Calculated properties

r²SCAN+rVV10 gives MoReS2Se2 [P3m1] (remark: doubtful: it includes the strain energy of another functional's geometry) a formation energy of -0.6 eV/atom. vdW-DF-C09 gives orthorhombic As1 Ni1 Se1 [Immm] a formation energy of 0.0 eV/atom. DFT-PBE predicts that Ag6InBi [Pmm2] has a formation energy of 0.0 eV/atom. DFT-PBE gives monoclinic Ir1 P2 [P21/c] a formation energy of -0.7 eV/atom. DFT (LDA) predicts that WPtTe4 [Cm] (remark: doubtful: it includes the strain energy of another functional's geometry) has a formation energy of 0.0 eV/atom. DFT-PBE gives rhombohedral Al1 Ga1 In2 S6 [R3] (remark: doubtful: it includes the strain energy of another functional's geometry) a formation energy of -0.8 eV/atom. SevenNet-l3i5 (machine-learned potential) predicts that PtPdSi [P63/mmc] has a formation energy of -0.5 eV/atom. DFT-r2SCAN predicts that orthorhombic Mo1 O4 Sn1 [Cmmm] (remark: doubtful: it includes the strain energy of another functional's geometry) has a formation energy of -1.9 eV/atom. PET-MAD-S 1.6 (machine-learned potential) predicts that GaY2BP4 [Pm] has a formation energy of -0.8 eV/atom. PET-OMat-S (machine-learned potential) predicts that MoCo2 [Fd-3m] has a formation energy of 0.0 eV/atom. SevenNet-0+D3(BJ) (machine-learned potential) gives trigonal Al1 Bi1 O3 [P3m1] a formation energy of -1.8 eV/atom. DFT-PBEsol gives orthorhombic Bi1 Cr1 K1 O3 [Imm2] a formation energy of -1.3 eV/atom. LAK gives cubic K2 Nb1 O6 Ta1 [Fm-3m] (remark: doubtful: it includes the strain energy of another functional's geometry) a formation energy of -2.9 eV/atom. DFT-PBEsol predicts that cubic Al1 Au1 [Pm-3m] has a formation energy of -0.3 eV/atom. When Al1 Au1 (phase not stated) is measured, the formation enthalpy is -77.4 kJ/mol (assumed ordered). r²SCAN+rVV10 gives tetragonal Ge3 S1 Se2 [I4/mmm] (remark: doubtful: it includes the strain energy of another functional's geometry) a formation energy of -0.2 eV/atom. rSCAN predicts that wurtzite SiGe has a formation energy of 0.0 eV/atom. DFT-PBEsol predicts that trigonal C2 Ge2 Nb1 Si3 [P3m1] has a formation energy of 0.1 eV/atom. DFT-PBEsol predicts that Hf2TiC3 [P-3m1] has a formation energy of -1.0 eV/atom. DFT (LDA) gives trigonal C3 Ge1 Si2 [P3m1] (remark: doubtful: it includes the strain energy of another functional's geometry) a formation energy of 0.5 eV/atom. DFT-PBE predicts that orthorhombic Fe1 Sc1 Si1 [Pnma] has a formation energy of -0.7 eV/atom. SevenNet-l3i5 (machine-learned potential) gives cubic Cs1 I3 Tl1 [Pm-3m] a formation energy of -1.0 eV/atom. DFT-PBE gives monoclinic C2 Si1 Zr1 [Cm] (remark: doubtful: it includes the strain energy of another functional's geometry) a formation energy of 0.0 eV/atom. DFT (LDA) predicts that cubic As1 Mn1 [Fm-3m] has a formation energy of 0.1 eV/atom. Measurements on As1 Mn1 (kaneite, P63/mmc) find a formation enthalpy of -57.3 kJ/mol, or -0.297 eV/atom (single crystal, 298.15 K). DFT-PBE predicts that trigonal Ga1 N3 Sc2 [P-3m1] has a formation energy of -1.2 eV/atom. rev-vdW-DF2 gives orthorhombic Al2 B2 N3 Sb1 [Pmm2] a formation energy of 0.0 eV/atom. DFT-PBEsol predicts that orthorhombic K1 Pb2 Sc1 Se6 [Amm2] has a formation energy of -0.6 eV/atom. r²SCAN+rVV10 predicts that rhombohedral Pb1 Sn1 [R-3m] (R3m starting geometry) has a formation energy of 0.1 eV/atom. MACE-MPA-0 (machine-learned potential) predicts that YAl2GaN4 [I4/mmm] has a formation energy of -0.8 eV/atom. DFT-PBEsol predicts that tetragonal O5 Ta2 [I4/mmm] has a formation energy of -2.7 eV/atom. As measured, O5 Ta2 (phase not stated) has a formation enthalpy of -486 kcal/mol (298 K). DFT (LDA) predicts that trigonal Al2 In1 N3 [P-3m1] (remark: doubtful: it includes the strain energy of another functional's geometry) has a formation energy of -1.0 eV/atom. r²SCAN+rVV10 predicts that monoclinic Ir1 Pd1 Si4 Ti2 [Pm] (remark: doubtful: it includes the strain energy of another functional's geometry) has a formation energy of -0.5 eV/atom. DFT (LDA) gives monoclinic Cd1 O3 Sn1 [C2/m] (remark: doubtful: it relaxed to a cell whose proportions differ from the given one's by over 8%) a formation energy of -1.6 eV/atom.